| crystal | symmetry | case | method | remark | result |
|---|---|---|---|---|---|
| HfZrTaNbGe2 | C2/c, no. 15 | - | HSE06 hybrid DFT | - | E_form -0.75 eV/atom |
| In2Ga3As4Sb | R3m, no. 160 | same cell size and shape as In2Ga3P4Sb | PET-MAD-S 1.6 (machine-learned potential) | without LO-TO splitting | maximum zone-center phonon frequency (no LO-TO splitting) 292 cm^-1 |
| V2IrC | R-3m, no. 166 | - | PET-OMat-S (machine-learned potential) | - | lowest q = 0 optical phonon frequency ν_opt (minus sign if imaginary) 101.1 cm^-1 |
| PbGe8C | R3m, no. 160 | - | r2SCAN+rVV10 | doubtful | N(E) within ~0.2 eV of EF 0.079 states/eV per atom |
| WAl5 | R32, no. 155 | uniaxial strain ε = +1.2% along [1-100] | PET-MAD-S 1.6 (machine-learned potential) | - | mean atomic volume 15.2 Å³ per atom |
| Sc2B | P-3m1, no. 164 | same cell size and shape as Sc2C | r2SCAN+D3(BJ) | - | mean nearest-neighbour (NN) spacing 2.352 Å; average nearest-neighbor distance at the 6-coordinate B site 2.352 Å |
| CsNbO3 (cesium niobate) | P4mm, no. 99 | - | HSE06 hybrid DFT | - | calculated band gap 3.06 eV |
| Ca2BiSb2 | Immm, no. 71 | - | MACE-MPA-0 (machine-learned potential) | - | B0 39 GPa |